DFT-r2SCAN predicts that MgZrPt4Zn2 (P4/mmm, #123) has a plasma frequency of 5.53 eV, a rms Fermi velocity of 8.07 ×10⁵ m/s, a resistivity times mean free path of 13.3 ×10⁻¹⁶ Ω m², a lowest plasma frequency of 2.65 eV, a highest plasma frequency of 6.51 eV and a resistivity times mean free path along best axis of 9.87 ×10⁻¹⁶ Ω m².

DFT-r2SCAN predicts that SrY2Mg (P4mm, #99) has a mean Bader basin volume (Sr) of 26.6 Å³, a mean Bader basin volume (Y) of 36.4 Å³ and a mean Bader basin volume (Mg) of 38.3 Å³.

DFT-HSE06 gives RbZnCrCl6 (P312) a sizes of the largest moments within atomic spheres (Cr) of 2.77 μB.

r2SCAN+rVV10 gives RbCu2TaTe4 (Ama2) a hole mass (along a) of 0.49 m_e, a hole mass (along c) of 0.92 m_e and a hole mass (along b) of 1.1 m_e.

r2SCAN shifted to the HSE06 gap predicts that Cu2HgSiSeS3 (Cm, #8) has a refractive index at long wavelengths of 2.78, an electronic permittivity of 7.74, a refractive index at 589 nm of 3.05, a birefringence at long wavelengths of 0.115, a birefringence at 589 nm of 0.236 and an onset of direct absorption at 1 per μm of 1.44 eV.

DFT-r2SCAN predicts that Mn5Al (C2/m, #12) (remark: metallic, and in good metals electrons carry most of the heat) has a bulk over shear modulus of 1.14, a longitudinal sound speed of 5.25 km/s, a transverse sound speed of 3.34 km/s, a mean sound speed of 3.67 km/s, a Debye temperature of 449 K and a minimum lattice thermal conductivity of 1.1 W/(m K).

r2SCAN+rVV10 gives Ag2ZnSnTeS3 (Cm, #8) a distance to the next valence band of 0.28 eV.

DFT-r2SCAN predicts that Sr3Cu2RuO9 (P-3m1, #164) has a nearest neighbours (Cu–O) of 1.91 Å, a nearest neighbours (Ru–O) of 1.91 Å and a nearest neighbours (Sr–O) of 2.68 Å.

DFT-r2SCAN predicts that La2ScPd3Ge4 (P-4m2, #115) has an absorption of a small sphere in water (400 to 700 nm) of 18 μm²/μm³ and an absorption of a small sphere in water (700 to 1350 nm) of 6.7 μm²/μm³.

DFT-HSE06 predicts that SnTe2 (Pbca) has a calculated band gap of 0.00 eV.

r2SCAN shifted to the HSE06 gap gives LiNbSiO5 (C2/c) an onset of direct absorption at 1 per μm of 4.95 eV, a calculated onset above band gap of 0.39 eV, an onset of direct absorption at 10 per μm of 5.10 eV, a direct absorption at 589 nm of 0.00 per μm and an efficiency of an ideal solar cell 0.5 μm thick by direct absorption of 0.0 %.

DFT-HSE06 predicts that CuSb(PO4)2 (P2_1/m, #11) has a calculated band gap of 0.99 eV.